Within PBEsol, BiFFr$_{2}$H$_{5}$Rb [I4mm] is found to have a mean electron effective mass of 0.47 electron masses.
Within TASK, LiRbSe$_{2}$Zn [I$\bar{4}$m2] is found to have a mean electron effective mass of 0.29 electron masses.
Within BEEF-vdW, PtS$_{4}$Se$_{2}$Te$_{2}$Zr$_{3}$ [P1] is found to have a mean electron effective mass of 0.59 electron masses.
Within HSE03, BrClH$_{2}$O$_{2}$PbSr [Cm] is found to have a mean electron effective mass of 0.76 electron masses.
Ca$_{3}$F$_{8}$Pb [Pm$\bar{3}$m] was studied in PBEsol, where its mean electron effective mass equals 1.09 electron masses.
Ca3Cd2Cu2As4 [P-3m1] was studied in r2SCAN, where its mean electron effective mass equals 0.75 electron masses.
GaPtV [F$\bar{4}$3m] was studied in vdW-DF3-opt1 (remark: doubtful: the gap is so narrow that the bands may be inverted), where its mean electron effective mass equals 0.15 electron masses.
Ba2MgSe2Cl2 [I4/mmm] was studied in PBEsol (remark: doubtful), where its mean electron effective mass equals 0.67 electron masses.
ordered AgBS$_{0.5}$Se$_{1.5}$ [C2] was studied in r2SCAN+D3(BJ)-ATM, where its mean electron effective mass equals 0.30 electron masses.
Within r2SCAN, As$_{4}$CaIn$_{2}$Sr$_{2}$ [C2/m] is found to have a mean electron effective mass of 0.33 electron masses.
K5NaO2Po [P4/mmm] was studied in optB88-vdW, where its mean electron effective mass equals 0.33 electron masses.
zinc metasilicate [Amm2] was studied in PBEsol, where its mean electron effective mass equals 0.42 electron masses.